DFT results

Calculations on Ag5FCl4 (I4/mmm) (-1.2% biaxial strain in the (001) plane) with r²SCAN yield a strain energy per atom of 1.321 meV per atom and an average in-plane stress (tensile positive) of -0.730 GPa.